{"compound": "VMo3S7", "space_group": "R3", "method": "r2SCAN", "calculated density [g/cm3]": 4.65, "signed distance to the hull of all other phases (positive above) [meV/atom]": 89, "atomisation energy per atom [eV atom⁻¹]": 4.79}
{"compound": "HP1-SiS2", "space_group": "P21/c", "observed": "SiS2 (Ibam): density 2020 kg/m³, or 2.02 g/cm³ (298 K), cohesive energy 4.21 eV per atom (heats of formation)", "method": "r2SCAN", "calculated density [g/cm3]": 2.09, "signed distance to the hull of all other phases (positive above) [meV/atom]": 5, "atomisation energy per atom [eV atom⁻¹]": 4.28}
{"compound": "ordered Hg0.5Cd0.5O", "space_group": "R-3m", "method": "r²SCAN+rVV10", "calculated density [g/cm3]": 8.88, "signed distance to the hull of all other phases (positive above) [meV/atom]": 9, "atomisation energy per atom [eV atom⁻¹]": 2.83}
{"compound": "LiMgI3", "space_group": "C2/m", "method": "r²SCAN+rVV10", "calculated density [g/cm3]": 4.33, "atomisation energy per atom [eV atom⁻¹]": 2.80}
{"compound": "LiAg2PO4", "space_group": "I-4", "method": "r2SCAN", "calculated density [g/cm3]": 5.39, "signed distance to the hull of all other phases (positive above) [meV/atom]": 9, "atomisation energy per atom [eV atom⁻¹]": 4.42}
{"compound": "LaSnI", "space_group": "I4/mmm", "method": "r²SCAN+rVV10", "calculated density [g/cm3]": 6.62, "signed distance to the hull of all other phases (positive above) [meV/atom]": -23, "atomisation energy per atom [eV atom⁻¹]": 4.35, "DOS at the Fermi level [per eV per atom]": 0.12}
{"compound": "BiHfF7", "space_group": "P21", "method": "r2SCAN", "calculated density [g/cm3]": 5.90, "atomisation energy per atom [eV atom⁻¹]": 5.05}
{"compound": "LaPt", "space_group": "Cmcm", "method": "r2SCAN", "calculated density [g/cm3]": 10.96, "signed distance to the hull of all other phases (positive above) [meV/atom]": -78, "atomisation energy per atom [eV atom⁻¹]": 6.08, "DOS at the Fermi level [per eV per atom]": 0.74}